Computed values

PET-OMAD-S+D3(BJ) (machine-learned potential) gives In2Al2AsSb3 (P1) a B$_{0}$ of 53 GPa.

PET-OMat-S (machine-learned potential) predicts that Co$_{3}$Sn$_{4}$ (R$\bar{3}$m) has a B$_{0}$ of 95 GPa.

EAM (force field) gives Ti2AgCu3 (P3m1) a B$_{0}$ of 106 GPa.

MACE-MPA-0 (machine-learned potential) predicts that ordered Mg$_{0.25}$Cd$_{0.5}$Zn$_{0.25}$Te (Cm) has a B$_{0}$ of 36 GPa.

Stillinger-Weber (force field) gives ZnHg$_{5}$Te$_{6}$ (P31m) a B$_{0}$ of 44 GPa.

PBEsol predicts that Sc$_{4}$Pb$_{3}$Ge$_{5}$ (Cm) has a B$_{0}$ of 76 GPa.

PBEsol gives CoPt$_{4}$Pd (P4/mmm) a B$_{0}$ of 262 GPa.

HSE06 predicts that La$_{4}$Zn$_{3}$Ga (R$\bar{3}$m) has a B$_{0}$ of 48 GPa.

PET-MAD-S 1.6 (machine-learned potential) predicts that ordered LaSi$_{0.125}$Ge$_{0.875}$ (Cm) has a B$_{0}$ of 56 GPa.

PBEsol gives Hf$_{4}$Zr$_{2}$C$_{3}$O$_{2}$ (C2) a B$_{0}$ of 206 GPa.

SevenNet-0 (machine-learned potential) gives Ta₂NbHfO₈ (Pmmm) a B$_{0}$ of 199 GPa.

PET-MAD-S 1.6 (machine-learned potential) gives CaMgCu (P4/nmm) a B$_{0}$ of 41 GPa.